Simulation summary

Crystal	Case	Functional	Remark	Energy change on reactive adsorption of the gas-phase molecule (negative if exothermic) [eV]
HCOOH adsorbed on TiN(111) terminated by a complete O layer on the sites of the next N layer	coverage 1.08 per nm², reacted: split into CHO2 (on Ti) and H (on O), 1 O-H bond opened	rev-vdW-DF2	not checked against measurements; an idealized termination; other products may be lower	-1.04
HCl on AlN(0001) with the top Al atoms 75% NH₂- and 25% NH₃-covered	coverage 1.00 per nm², reacted: split into Cl (unbound) and H (on N), 1 Cl-H bond opened	r2SCAN+rVV10	not checked against measurements; the slab has an unscreened polarization field; other products may be lower	-1.20